Calculated properties

Compound  Space group  System  Theory  Result
rucklidgeite (Bi2PbTe4)  -  -  GFN1-xTB (tight binding)  lowest Γ-point phonon frequency excluding acoustic modes (imaginary reported as negative) 29.31 cm⁻¹
TaScO4  C2/c, #15  using the LuTaO4 cell parameters  r2SCAN meta-GGA  lowest Γ-point phonon frequency excluding acoustic modes (imaginary reported as negative) 79.68 cm⁻¹; average high-frequency dielectric constant 4.849; directionally averaged long-wavelength refractive index 2.202
BaAs2O4  R-3m, #166  -  SevenNet-0+D3(BJ) (machine-learned potential)  lowest Γ-point phonon frequency excluding acoustic modes (imaginary reported as negative) -104.8 cm⁻¹
Lu6TeS12  R-3, #148  using the Sc6TeS12 cell parameters  DFT (PBEsol)  lowest Γ-point phonon frequency excluding acoustic modes (imaginary reported as negative) 62.92 cm⁻¹